Simulation summary

TiWRu₂ (Cmcm, #63)
functional: PET-OMat-S (machine-learned potential)
min. optical phonon freq. at Γ (imag. as negative): 78.24 1/cm

SrCuSn₂Si (I4mm, #107), in the SrPtSn₂Si lattice
functional: PBEsol
min. optical phonon freq. at Γ (imag. as negative): 81.10 1/cm

TiMoGeC₃ (P3m1, #156)
functional: r²SCAN
min. optical phonon freq. at Γ (imag. as negative): 64.61 1/cm

AgCd2InS4 (I-42m), -4.5% biaxial strain in the (001) plane
functional: PET-OMat-S (machine-learned potential)
min. optical phonon freq. at Γ (imag. as negative): 38.87 1/cm

PtAl₅ (P3̄m1, #164)
functional: PET-OMat-S (machine-learned potential)
min. optical phonon freq. at Γ (imag. as negative): 57.12 1/cm

LiNbSeO6 (R3)
functional: PET-OMat-S (machine-learned potential)
min. optical phonon freq. at Γ (imag. as negative): 160.9 1/cm
orientation-averaged phonon thermal conductivity at 300 K: 6.718 W m-1 K-1
basal-plane (⊥ c) lattice thermal conductivity at T = 300 K: 6.669 W m-1 K-1
lattice contribution to the c-axis thermal conductivity at 300 K: 6.815 W m-1 K-1
direction-averaged lattice contribution to the thermal conductivity at 300 K with every element isotopically pure: 6.745 W m-1 K-1

NaAu₂AlF₆ (R3̄, #148), in the NaAg₂AlF₆ lattice
functional: PBEsol
min. optical phonon freq. at Γ (imag. as negative): -46.68 1/cm

Ga₆AlN₇ (I4̄m2, #119)
functional: PBEsol
min. optical phonon freq. at Γ (imag. as negative): 98.14 1/cm
ε_∞ (isotropic average): 5.758
orientation-averaged phonon thermal conductivity at 300 K: 109.8 W m-1 K-1
basal-plane (⊥ c) lattice thermal conductivity at T = 300 K: 129.4 W m-1 K-1
direction-averaged lattice contribution to the thermal conductivity at 300 K with every element isotopically pure: 125.8 W m-1 K-1
direction-averaged n(0): 2.400